Simulation summary

Cu2Be3O5 [I-4m2] by r2SCAN+U -> formation energy ΔEcp relative to the most competing phases 30 meV per atom
monoclinic ScTi3Sn7SbO16 [P2/m, No. 10] by r²SCAN (remark: with spin-orbit coupling) -> formation energy ΔEcp relative to the most competing phases 53 meV per atom